Computed values

Zr2Zn2Sn (Cmmm) / HSE06 / K_0: 110 GPa
ordered Mg0.25Zn0.75Se0.75Te0.25 (Cm) / MACE-MPA-0 (machine-learned potential) / K_0: 47 GPa
Al3P2As (Imm2) / PET-OMAD-S (machine-learned potential) / K_0: 78 GPa
TlCdRhCl6 (P312) / optB88-vdW / K_0: 23 GPa
Ag3In2Ge (P6/mmm) / MACE-MPA-0 (machine-learned potential) / K_0: 51 GPa
BaIrNiAs2 (I-4m2) / SevenNet-0 (machine-learned potential) / K_0: 63 GPa
Ta3TiW4 (P4/mmm) / HSE06 / K_0: 246 GPa
WMn2Si (Fm-3m) / PET-OMAD-S (machine-learned potential) / K_0: 273 GPa
CaMg2PAs (P3m1) / PBEsol / K_0: 57 GPa
CdHg2Se2Te (Cmc2_1) / PET-OMAD-S+D3(BJ) (machine-learned potential) / K_0: 50 GPa
Sc2RuCo (Fm-3m) / PET-OMAD-S (machine-learned potential) / K_0: 133 GPa
NbRuCu4 (F-43m) / HSE06 / K_0: 197 GPa
InYSn2 (P4/mmm) / PBEsol / K_0: 65 GPa
HfW3Se7Te (P3m1) / rVV10 / K_0: 47 GPa
silver aluminum telluride (AgAlTe2) (P4_2/m) / PBEsol / K_0: 10 GPa
InAlTe2 (I4/mcm) / PBEsol / K_0: 29 GPa
HfIr2Ga (I4/mmm) / MACE-MPA-0 (machine-learned potential) / K_0: 223 GPa
LuSbS4 (C2/c) / PBEsol (remark: doubtful: it relaxed to a cell whose proportions differ from the given one's by over 8%) / K_0: 76 GPa
ordered CdS0.2Se0.8 (R3m) / PET-OMat-S (machine-learned potential) / K_0: 46 GPa
Ag4Zn2Al (Cmmm) / PBEsol / K_0: 102 GPa
CsErTe2 (R-3m) / MACE-MPA-0 (machine-learned potential) (remark: not the ground state) / K_0: 26 GPa
In2AlAs2Sb (I-4m2) / PET-MAD-S 1.6 (machine-learned potential) / K_0: 56 GPa
CrCo2 (P6_3/mmc) / SevenNet-l3i5 (machine-learned potential) / K_0: 204 GPa
CoNiHg2 (P4/mmm) / PBEsol (remark: not the ground state; doubtful: it relaxed to a cell whose proportions differ from the given one's by over 8%) / K_0: 143 GPa